DFT results

r2SCAN gives RuMnCr2 (space group Pmmm) a total magnetic moment per atom of 0.78 Bohr magnetons per atom. r2SCAN predicts that Zr6CN2 (space group P-31m) has a total magnetic moment per atom of 0.23 Bohr magnetons per atom. r2SCAN gives O3-type VNaS2 a total magnetic moment per atom of 0.50 Bohr magnetons per atom. r2SCAN gives Co5Cr2V (space group I4/mmm) a total magnetic moment per atom of 0.00 Bohr magnetons per atom. r2SCAN predicts that Cr2P (space group Pnma) has a total magnetic moment per atom of 0.00 Bohr magnetons per atom. r2SCAN gives FePdGa2 (space group P4/mmm) a total magnetic moment per atom of 0.00 Bohr magnetons per atom. r2SCAN predicts that PtCoSc2 (space group Fm-3m) has a total magnetic moment per atom of 0.26 Bohr magnetons per atom. r2SCAN gives NiCu2O2 (space group C2/c) a total magnetic moment per atom of 0.00 Bohr magnetons per atom. r2SCAN predicts that Ag3K4F10 (space group I4/mmm) has a total magnetic moment per atom of 0.04 Bohr magnetons per atom. r2SCAN gives IrRh3Sr2 (space group R-3m) a total magnetic moment per atom of 0.14 Bohr magnetons per atom. r²SCAN+U predicts that PuLi2NaCl8 (space group P-1) has a total magnetic moment per atom of 0.25 Bohr magnetons per atom. r2SCAN predicts that Al16Os7Ti6 (space group Fm-3m) has a total magnetic moment per atom of 0.00 Bohr magnetons per atom. r2SCAN gives V5MoRu4 (space group P4/mmm) a total magnetic moment per atom of 0.24 Bohr magnetons per atom. r²SCAN+rVV10 predicts that PaSc3K4Te8 (space group R-3m) has a total magnetic moment per atom of 0.01 Bohr magnetons per atom. r2SCAN gives CuLuB5O10 (space group Ibam) a total magnetic moment per atom of 0.06 Bohr magnetons per atom. r2SCAN predicts that AlMn5Nb4 (space group P4/mmm) has a total magnetic moment per atom of 0.59 Bohr magnetons per atom.